| Crystal | Case | Method | Remark | ⁶⁷Zn quadrupole coupling C_Q (eQV_zz/h) [MHz] |
|---|---|---|---|---|
| underdense amorphous InGaZnO4 of density 5.53 g/cm³ | Zn atom (bonded to 4 O at 1.92 to 2.07 Å), quenched structure 7, no defects | LAK on r²SCAN geometries | such values missed their lab check; a learned potential made the glass | 20.9 |